Calculated properties

## WP2 (Cmc21), (010) surface, 5.6 Å film
DFT (PBE) results
surface energy: 1.35 J/m²

## Ta3CN2 (Amm2), (010) surface, 9.2 Å film
PET-OMAD-S (machine-learned potential) results
surface energy: 3.19 J/m²

## NbTa2O6 (P-3m1), (10-10) surface, 12.6 Å film
DFT (PBE) results
surface energy: 0.22 J/m²

## LaYO₃ (#156), (112̄0) facet, 3.8 Å slab
DFT (PBEsol) results
surface energy: 1.02 J/m²

## tetragonal YOCl (#129), (100) facet, 3.9 Å slab
DFT (PBE) results
surface energy: 0.29 J/m²

## MgCdSe2 (R3m), (11-20) surface, 6.5 Å film
DFT (PBEsol) results
remark: doubtful: it includes the strain energy of another functional's geometry
surface energy: 0.45 J/m²

## LaSi₂NbO₈ (#119), (100) facet, 6.9 Å slab
WC results
remark: doubtful: it includes the strain energy of another functional's geometry
surface energy: 0.58 J/m²

## RhCo (#187), (112̄0) facet, 5.2 Å slab
DFT (PBE) results
remark: doubtful: it includes the strain energy of another functional's geometry
surface energy: 2.57 J/m²

## NiAs-type NiSe, (101̄0) facet, 6.3 Å slab
r2SCAN meta-GGA results
surface energy: 0.46 J/m²

## quartz-type GeO₂, (0001) facet, 9.5 Å slab
DFT-LDA results
remark: doubtful: it includes the strain energy of another functional's geometry
surface energy: 0.71 J/m²

## NaAlO₂ (#33), (010) facet, 10.6 Å slab
PET-OMat-S (machine-learned potential) results
surface energy: 1.38 J/m²

## InSn (#67), (010) facet, 4.6 Å slab
DFT (PBE) results
surface energy: 0.38 J/m²

## CsCl-type YAu, (110) facet, 10.2 Å slab
revPBE results
remark: doubtful: it includes the strain energy of another functional's geometry
surface energy: 0.94 J/m²

## β1-Cu₃Al (#225), (110) facet, 8.3 Å slab
DFT (PBE) results
surface energy: 1.35 J/m²

## monoclinic Ga₂Se₃, (010) facet, 5.8 Å slab
DFT (PBE) results
remark: doubtful: it includes the strain energy of another functional's geometry
surface energy: 0.33 J/m²

## wurtzite-derived beta-CuGaO₂, (100) facet, 13.3 Å slab
r2SCAN meta-GGA results
surface energy: 0.92 J/m²

## Li2PdO2 (Immm), (010) surface, 7.6 Å film
r2SCAN meta-GGA results
remark: doubtful: it includes the strain energy of another functional's geometry
surface energy: 0.75 J/m²

## Ti₂CoAuGe₂ (#31), (100) facet, 7.6 Å slab
DFT (PBE) results
remark: doubtful: it includes the strain energy of another functional's geometry
surface energy: 1.35 J/m²

## LaFeSi (P4/nmm), (100) surface, 12.1 Å film
revPBE results
remark: doubtful: it includes the strain energy of another functional's geometry
surface energy: 1.25 J/m²

## ordered Sc₀.₅In₀.₅N (#156), (112̄0) facet, 5.3 Å slab
DFT (PBE) results
remark: doubtful: it includes the strain energy of another functional's geometry
surface energy: 1.46 J/m²

## Mo₂N (#166), (112̄0) facet, 7.3 Å slab
PET-OMat-S (machine-learned potential) results
surface energy: 2.53 J/m²

## Sr₂PdO₃ (#71), (100) facet, 3.6 Å slab
PET-MAD-S 1.6 (machine-learned potential) results
surface energy: 1.03 J/m²

## ScVGe₄ (#22), (110) facet, 8.7 Å slab
DFT (PBEsol) results
surface energy: 1.39 J/m²

## HfWTe8 (P422), (110) surface, 14.0 Å film
PET-OMat-S (machine-learned potential) results
surface energy: 0.09 J/m²